DFT results

According to r2SCAN+rVV10 with HSE06 band edges, an In self-interstitial (In_i) in ordered In0.875Ga0.125P (space group F-43m, No. 216) (defect formation energy minimized over growth conditions) (remark: further charges may be stable) has a defect formation energy at mid-gap of 2.12 eV. According to r2SCAN with HSE06 band edges, a Ta dopant on a W site (Ta_W) in scheelite-type barium tungsten oxide (space group I41/a, No. 88) (defect formation energy minimized over growth conditions) (remark: further charges may be stable) has a defect formation energy at mid-gap of 0.76 eV. At the r2SCAN+rVV10 with HSE06 band edges level, a Mn dopant on an In site (Mn_In) in CdInPS (space group R3m, No. 160) (defect formation energy minimized over growth conditions) (remark: further charges may be stable) shows a defect formation energy at mid-gap of 1.14 eV. According to r2SCAN with HSE06 band edges, N on O's site in SiP2O7 (space group P63/m) (site 2c at 1/3 2/3 0.25, in the growth that favours it most) has a defect formation energy at mid-gap of 0.97 eV. At the r2SCAN with HSE06 band edges level, a Gd dopant on a Cd site (Gd_Cd) in cadmium carbodiimide (CdCN2) (space group R-3m, No. 166) (host decomposition products as atomic reservoirs) shows a defect formation energy at mid-gap of 0.49 eV. At the r2SCAN with HSE06 band edges level, interstitial Nb in Sr2NbN3 (space group C2/c) (in the growth that favours it most) shows a defect formation energy at mid-gap of 2.68 eV. At the r2SCAN with HSE06 band edges level, Ba on Ag's site in BaAgSeF (space group P4/nmm) (in the growth that favours it most) (remark: further charges may be stable) shows a defect formation energy at mid-gap of 2.44 eV. According to r2SCAN with HSE06 band edges, a Sc-on-Nb antisite defect (Sc_Nb) in Sc11Nb3O24 (space group P1, No. 1) (1a position (0.75, 0.75, 0.75), optimal growth conditions for forming this defect) (remark: further charges may be stable) has a defect formation energy at mid-gap of -0.03 eV.